Simulation summary

Within transition-state theory on rev-vdW-DF2//r2SCAN+rVV10 (no better than guessing on published processes), the initial uptake of tricarbonyl(2,3-dimethylbutadiene)ruthenium with no inhibitor on bare Ru(0001) versus amorphous Si2N2O with 1.7 NH2, 3.4 OH and 3.4 NH per nm² (at 10 Pa precursor) (remark: this method missed its lab check on sticking probabilities; first steps on ideal surfaces, not a film's selectivity; one patch of a glass that a learned potential made; the slab has a lower form; this approach missed its lab check on selectivity; uptake on Ru(0001) may be too high) is found to have a log10 of the uptake rate ratio of Ru(0001) to Si2N2O at 150 °C of 18.0, a log10 of the uptake rate ratio of Ru(0001) to Si2N2O at 250 °C of 15.6 and a log10 of the uptake rate ratio of Ru(0001) to Si2N2O at 350 °C of 14.0.